DFT results

Crystal; Space group; Case; Functional; Result
Zn3BeS4; I-42m; temperature: 300; r2SCAN; κL along c at 300 K (r2SCAN-BTE) 19.53 W/(m·K)
monoclinic ZnGeAsP; Cc, no. 9; temperature: 300, grain: 20; r2SCAN; κL along c at 300 K (r2SCAN-BTE) 23.75 W/(m·K)
trigonal Y₂ScN₃; P3̄m1, no. 164; -; r2SCAN; κL along c at 300 K (r2SCAN-BTE) 11.27 W/(m·K)
monoclinic CuIn₅S₈; C2, no. 5; temperature: 300; r²SCAN+rVV10; κL along c at 300 K (r2SCAN-BTE) 3.99 W/(m·K)
Ca3MgTe4; R-3m; temperature: 300; r2SCAN; κL along c at 300 K (r2SCAN-BTE) 3.62 W/(m·K)
tetragonal CuMg₂InSe₄; I4̄2m, no. 121; temperature: 300; r2SCAN; κL along c at 300 K (r2SCAN-BTE) 5.84 W/(m·K)
Sc2Se2S; C2/m; -; r2SCAN; κL along c at 300 K (r2SCAN-BTE) 3.90 W/(m·K)
tetragonal Ga₄GeSb₂Se; I4̄, no. 82; temperature: 300; r2SCAN; κL along c at 300 K (r2SCAN-BTE) 9.20 W/(m·K)
monoclinic ZnIn₂GeN₄; Pc, no. 7; temperature: 300, grain: 20; r2SCAN; κL along c at 300 K (r2SCAN-BTE) 35.58 W/(m·K)
tetragonal MgInGaTe₄; I4̄, no. 82; temperature: 300; r2SCAN; κL along c at 300 K (r2SCAN-BTE) 3.14 W/(m·K)
triclinic ScTe₅; P1̄, no. 2; temperature: 300, grain: 50; r2SCAN; "κL along c at 300 K (r2SCAN-BTE) 0.57 W/(m·K); κL/κL,bulk for a grain size of 50 nm (r2SCAN, 300 K) 81.6 %"
tetragonal WOI₂Br; P4₂/mnm, no. 136; temperature: 300; r²SCAN+rVV10; κL along c at 300 K (r2SCAN-BTE) 19.62 W/(m·K)
monoclinic PbZrO₄; P2/c, no. 13; temperature: 300, grain: 20; r2SCAN; κL along c at 300 K (r2SCAN-BTE) 9.99 W/(m·K)
trigonal SrMg₂P₂; P3̄m1, no. 164; -; r2SCAN; κL along c at 300 K (r2SCAN-BTE) 6.36 W/(m·K)
tetragonal ordered AlSb₀.₇₅As₀.₂₅; I4̄2m, no. 121; temperature: 300; r2SCAN; κL along c at 300 K (r2SCAN-BTE) 38.10 W/(m·K)
wurtz-stannite Cu₂HgSiS₄; -; -; r2SCAN; κL along c at 300 K (r2SCAN-BTE) 1.55 W/(m·K)